{"compound": "surface step CH3* + O* → CH2* + OH* on the (100) face of rhodium", "method": "r2SCAN+rVV10//rev-vdW-DF2", "remark": "the same calculation in rev-vdW-DF2 missed its lab check", "activation barrier from the separately adsorbed reactants [eV]": 1.05}
{"compound": "InN(10-10) surface without adsorbates", "system": "neutral Ge atom on In's site, 1.61 nm² cell", "method": "r2SCAN+rVV10", "remark": "this method missed its lab check", "segregation energy from the sixth atomic layer to the top atomic layer (negative if favourable) [eV]": -0.06, "segregation energy from the sixth atomic layer to the second atomic layer (negative if favourable) [eV]": -0.72, "segregation energy from the sixth atomic layer to the third atomic layer (negative if favourable) [eV]": 0.06, "segregation energy from the sixth atomic layer to the fourth atomic layer (negative if favourable) [eV]": -0.15}
{"compound": "interstitial O in the near-interface region of the Al2O3/Al0.25Ga0.75N(0001) system", "system": "3.8 Å into the amorphous Al2O3 from interface 1, the Ga face, (0001), of Al0.25Ga0.75N against Al2O3, bonded to 2 Al + 1 O at charge 0, bonded to 3 Al at charge -2, Fermi level at the VBM of Al0.25Ga0.75N, against O2 molecules", "method": "HISS", "remark": "one site in one model; not checked against measurements", "formation energy (charge 0) [eV]": 0.44, "formation energy (charge -1) [eV]": 2.67, "formation energy (charge -2) [eV]": 4.29}
{"compound": "metathesis reaction RhF6 + In(CH3)3 → Rh(CH3)F5 + In(CH3)2F in the gas phase", "method": "ωB97X-D3(BJ)", "remark": "a species has a lower, rearranged form; a species is a high-lying quartet, not what would really form", "Rh-C distance (new bond in the first product) [Å]": 2.12, "Rh-C Mayer bond order (new bond in the first product)": 0.80, "Hirshfeld charge on the Rh in the first product [e]": 0.90}
{"compound": "amorphous SiO2 after drying, with 1.4 free OH/nm² and exposed, strained Si centers", "system": "surface Si atom (bonded to 4 O, and to Mo of the adsorbate; 1.4 Å below the adsorbate-free surface's top heavy atom) beside intact adsorbed Mo(C6H6)2, coverage 0.69 per nm²", "method": "r2SCAN+rVV10", "remark": "one small patch, and a learned potential made the glass; the surface is metastable, as it has a lower form", "shortest bond length Si-O [Å]": 1.70, "longest bond length Si-O [Å]": 1.75, "bond length Si-Mo (to the adsorbate) [Å]": 2.96}
{"compound": "triclinic ordered GeSe0.25S0.75", "space_group": "P-1", "system": "Ru_i center, an ordered alloy", "method": "DD-RSH-CAM", "remark": "a lower state may be missing; less sure for a partly filled d or f shell; a charge may not be stable; this method missed its lab check", "transition level above valence band (-1/-2) [eV]": 1.04, "transition level below conduction band (-1/-2) [eV]": 0.53}
{"compound": "single Mg adatom at an A step (with a square microfacet) of Au(111)", "method": "transition-state theory on PBEsol with r2SCAN+rVV10's prefactor", "remark": "the same calculation in r2SCAN+rVV10 missed its lab check on barriers; the adatom is metastable, as it's lower once it enters or rearranges the surface; only a scale, as the barrier is under 3 kT", "rate per path of hopping on the terrace (25 °C) [s⁻¹]": 1.2e+11, "rate per path of hopping on the terrace (100 °C) [s⁻¹]": 2.1e+11, "rate per path of hopping on the terrace (250 °C) [s⁻¹]": 4e+11, "rate per path of hopping on the terrace (400 °C) [s⁻¹]": 5.8e+11}
{"compound": "CH3 adsorbed on Si-terminated tetragonal MoSi2(112) precovered with 9.7 CO per nm²", "system": "1.24 nm² cell", "method": "rev-vdW-DF2", "remark": "the surface itself rearranges; the layer rearranges into a higher form than its reference, and a lower one may exist; an adsorbed state may be short-lived; the layer has a lower arrangement that the search missed; may include a further rebuilding of the surface", "shortest bond from adsorbate C to surface Si [Å]": 1.90, "C-H bond length within the adsorbate [Å]": 1.10}
{"compound": "otherwise clean InP(001) with the 2×4 mixed-dimer reconstruction", "system": "reaction AsH2C(CH3)3(g) + Cl* → AsHC(CH3)3* + HCl(g) (exchange with a surface group; the molecule's H atom bonds to the surface group's Cl atom, and the rest of the molecule stays on the surface) at a surface In atom, a neighbouring P bears H, 2.77 nm² cell", "method": "r2SCAN+rVV10", "remark": "not checked against measurements", "adsorption energy before reaction (negative if bound) [eV]": -0.94, "reaction energy (from the separated reactants to the separated products) [eV]": 1.01, "reaction energy (from the separated reactants to the adsorbed products, before desorption) [eV]": 0.78, "desorption energy of the gaseous product [eV]": 0.23}
{"compound": "amorphous InGaZnO4", "system": "H on metal at interstitial H (charge -1)", "method": "LAK on r2SCAN geometries", "remark": "such values missed their lab check, which had only other elements; a learned potential made the glass; some sites aren't minima in HSE06; some sites include a lasting rearrangement of the glass; most sites probably have a lower form", "size of the quadrupole coupling C_Q of ²H (mean over 66 sites) [MHz]": 0.064, "size of the quadrupole coupling C_Q of ²H (lowest of 66 sites) [MHz]": 0.025, "size of the quadrupole coupling C_Q of ²H (highest of 66 sites) [MHz]": 0.108, "scatter (1σ) of the size of the quadrupole coupling C_Q of ²H (over 66 sites) [MHz]": 0.017, "size of the quadrupole coupling C_Q of ²H (mean over the 16 sites where it's bonded to 1 Ga and 1 Zn) [MHz]": 0.068}
{"compound": "AuAl", "space_group": "P21/m", "system": "interstitial Cl, having pushed one Au off its site, cell with β = 92°", "method": "PBEsol + defect scattering theory", "remark": "not checked against measurements; less reliable, as a host atom has left its site; may depend on the cell's size", "residual resistivity in the dilute limit (averaged over directions) [μΩ cm per at.%]": 29.3}
{"compound": "amorphous In-Ga-Zn oxide (In:Ga:Zn = 1:2:1)", "system": "O atom (bonded to 1 In and 2 Ga; 3.39 Å from the defect) at interstitial H (charge -1; as a hydroxyl; nearest metals Zn at 2.5 Å, Zn at 2.5 Å, Ga at 2.6 Å, Ga at 2.6 Å and Ga at 2.9 Å)", "method": "LAK on r2SCAN geometries", "remark": "such values missed their lab check; a learned potential made the glass; metals trap two of the electrons, and in HSE06 such forms are almost never as stable as charge +1; includes a lasting rearrangement of the glass", "quadrupole coupling C_Q of ¹⁷O [MHz]": 4.46}
{"compound": "fluorinated wurtzite ZnO(10-10) with 11.9 F/nm²", "system": "ligand transfer F* + Al(NMe2)3 → NMe2* + AlF(NMe2)2, which hands NMe2 to a top Zn atom (originally bonded to 4 F and 1 O), 1.34 nm² cell", "method": "RPBE//r2SCAN+rVV10", "remark": "not checked against measurements; its electronic state is in doubt; the surface is metastable, as it has a lower form", "energy of the most strongly bound state found (relative to the separated reactants) [eV]": -0.99, "reaction energy (from the most strongly bound state found to the separated products) [eV]": 0.12}
{"compound": "adsorbed SiH3SiH2 on Si-terminated Mo3Si(110) carrying 17.7 pre-adsorbed F per nm²", "system": "1.35 nm² cell", "method": "rev-vdW-DF2", "remark": "the surface itself rearranges; the layer rearranges into a higher form than its reference, and a lower one may exist; an adsorbed state may be short-lived", "net Bader charge on the adsorbate [e]": 0.39, "work function change on adsorption [eV]": -0.25, "highest harmonic wavenumber of the adsorbate [cm-1]": 2212}
{"compound": "SiH3Cl* → SiH3* + Cl* on Br-precovered, Si-terminated tetragonal WSi2(112) (6.4 Br/nm²)", "system": "1.24 nm² cell", "method": "rev-vdW-DF2", "remark": "this method missed its lab check on clean surfaces' barriers; the layer has a lower arrangement that the search missed; the surface itself rearranges; the layer rearranges into a higher form than its reference, and a lower one may exist", "energy of the transition state relative to the gas-phase reactant [eV]": 1.37}
{"compound": "gas-phase dissociative electron attachment e⁻ + SiPhF3 → SiF3 + Ph⁻", "method": "CCSD(T)//ωB97X-D3(BJ)", "remark": "not checked against measurements", "thermochemical threshold energy at 0 K [eV]": 3.62}